{"compound": "HeV₁₂Mo₂₄C₂₄", "space_group": "R-3, rhombohedral", "system": "spin-unpolarized", "method": "r²SCAN", "formation energy [eV/atom]": -0.2}
{"compound": "cubic perovskite SrNbO3", "space_group": "Pm-3m", "method": "r²SCAN", "formation energy [eV/atom]": -3.1}